Simulation summary

| Formula | Symmetry | Method | Result |
|---|---|---|---|
| YRuGa | P-62m, #189 | PET-OMat-S (machine-learned potential) | polycrystalline shear modulus in the Voigt-Reuss-Hill approximation 42.11 GPa; Young's modulus (Voigt–Reuss–Hill average) 112.3 GPa; c11 163.6 GPa; c12 93.64 GPa; c13 88.02 GPa; c33 148.0 GPa |
| Zn3CdHg2Se4Te2 | Cm, #8 | Stillinger-Weber (force field) | polycrystalline shear modulus in the Voigt-Reuss-Hill approximation 22.87 GPa; Young's modulus (Voigt–Reuss–Hill average) 60.76 GPa; largest normal-mode wavenumber at the simulation cell's Brillouin-zone center 310.9 cm-1; enthalpy of mixing ΔH_mix from the P3m1 end members Cd2HgSe2Te and Zn2HgSe2Te 6.481 meV atom⁻¹; Hill-averaged Poisson ratio 0.328; aggregate compressional wave velocity VP 3.679 km/s |
| Cd6Te5Se | Cm | bond-order (force field) | polycrystalline shear modulus in the Voigt-Reuss-Hill approximation 16.98 GPa; Young's modulus (Voigt–Reuss–Hill average) 44.49 GPa; largest normal-mode wavenumber at the simulation cell's Brillouin-zone center 203.8 cm-1; enthalpy of mixing ΔH_mix from the R3m end members CdSe and CdTe 7.931 meV atom⁻¹; Hill-averaged Poisson ratio 0.310; aggregate compressional wave velocity VP 3.248 km/s |
| IrPtGeSi | Pmn21, #31 | PET-OMat-S (machine-learned potential) | polycrystalline shear modulus in the Voigt-Reuss-Hill approximation 81.85 GPa; Young's modulus (Voigt–Reuss–Hill average) 213.3 GPa; Hill-averaged Poisson ratio 0.303; aggregate compressional wave velocity VP 4.723 km/s; S-wave velocity of the polycrystalline material 2.511 km/s; θD^el 334.3 K |